DFT results

β-gallia, pair made of interstitial H and Fe replacing Ga, charge 0, spin 2, on the Ga site with 6 O at a mean 2.00 Å, about C1 symmetry, nucleus: O with 3 Ga at 1.84 to 2.03 Å and 1 Fe at 2.17 Å, 2.17 Å from the atom with the most spin | DD-PBE0 on HSE06 geometries | ¹⁷O isotropic hyperfine coupling constant: -10.4 MHz | anisotropic ¹⁷O hyperfine coupling constant b (A∥ = a + 2b): -2.05 MHz | ∫(ρ↑ − ρ↓) dV over the atom's Voronoi cell: 0.038 electrons
C-type yttrium(III) oxide, Zn replacing Y, charge +1, spin 1, on the Y site with 6 O at a mean 2.28 Å, about C2 symmetry, nucleus: O with 1 Zn at 2.00 Å and 3 Y at 2.29 to 2.33 Å, 3.02 Å from the atom with the most spin, mean of 2 alike | PBEsol on HSE06 geometries (remark: a lower, rearranged state exists) | ¹⁷O isotropic hyperfine coupling constant: -0.78 MHz | anisotropic ¹⁷O hyperfine coupling constant b (A∥ = a + 2b): -2.75 MHz | ¹⁷O quadrupolar coupling constant C_Q: -2.87 MHz | ∫(ρ↑ − ρ↓) dV over the atom's Voronoi cell: 0.041 electrons
alpha-aluminium oxide, pair made of Zn replacing Al and Ge replacing Al, charge +1, spin 1/2, about C1 symmetry, nucleus: O with 3 Al at 1.85 to 1.95 Å and 1 Zn at 1.93 Å, 2.7 Å from the atom with the most spin | r2SCAN on HSE06 geometries (remark: in a test radical the isotropic part was over 25% off the all-electron value) | ¹⁷O isotropic hyperfine coupling constant: -26.9 MHz | anisotropic ¹⁷O hyperfine coupling constant b (A∥ = a + 2b): -24.2 MHz
HfZrO4 (Pc), La on Zr's site next to N on O's site, polar orthorhombic phase, Hf and Zr in alternate (001) planes, charge +1, spin 1/2, on the O site with 2 Hf and 2 Zr at a mean 2.19 Å, about C1 symmetry, nucleus: O with 1 N at 1.35 Å, 1 Zr at 2.25 Å and 2 Hf at 2.33 to 2.45 Å, 1.35 Å from the atom with the most spin | DD-PBE0 on HSE06 geometries | ¹⁷O isotropic hyperfine coupling constant: -22.4 MHz | anisotropic ¹⁷O hyperfine coupling constant b (A∥ = a + 2b): -39.7 MHz | ¹⁷O quadrupolar coupling constant C_Q: -11.1 MHz | ∫(ρ↑ − ρ↓) dV over the atom's Voronoi cell: 0.223 electrons